Ba2TiS3Se (Immm), (010) surface, 4.9 Å film
functional: PET-OMat-S (machine-learned potential)
γ_surf: 0.22 J/m^2

tetragonal Y5AuTe4(0 0 1) surface (I4/m, No. 87), 6.1 Å film
functional: r2SCAN+SOC
remark: doubtful: it includes the strain energy of another functional's geometry
γ_surf: 0.54 J/m^2

orthorhombic CsHg2InSe4(0 0 1) surface (I222, No. 23), 13.8 Å film
functional: WC
remark: doubtful: it includes the strain energy of another functional's geometry
γ_surf: 0.14 J/m^2

KNaGe2As2 (P3m1), (11-20) surface, 7.6 Å film
functional: PET-OMAD-S (machine-learned potential)
γ_surf: 0.49 J/m^2

monoclinic ordered Mg0.25Cd0.75S0.25Se0.75(0 1 0) surface (Cm, No. 8), 10.6 Å film
functional: HSE
γ_surf: 0.33 J/m^2

monoclinic K2SbBr5(0 0 1) surface (C2, No. 5), 15.7 Å film
functional: GGA-PBEsol
γ_surf: 0.06 J/m^2

tetragonal V4WIr5(1 1 0) surface (P4/mmm, No. 123), 7.7 Å film
functional: GGA-PBEsol
γ_surf: 3.51 J/m^2

Y5ScN6 (C2/m), (010) surface, 15.3 Å film
functional: GGA-PBEsol
γ_surf: 2.28 J/m^2

orthorhombic LaNbO4(0 1 0) surface (Cmc21, No. 36), 14.6 Å film
functional: SCAN+rVV10
remark: doubtful: it includes the strain energy of another functional's geometry
γ_surf: 0.92 J/m^2

orthorhombic TaRuSi(0 1 0) surface (Pnma, No. 62), 3.8 Å film
functional: PET-MAD-S 1.6 (machine-learned potential)
γ_surf: 2.73 J/m^2

cubic AgInSn(1 1 0) surface (F-43m, No. 216), 4.7 Å film
functional: GAM
remark: doubtful: it includes the strain energy of another functional's geometry
γ_surf: 0.26 J/m^2

monoclinic Cs2TaF2Br4(1 1 0) surface (C2/m, No. 12), 12.2 Å film
functional: r2SCAN+rVV10+SOC
γ_surf: 0.14 J/m^2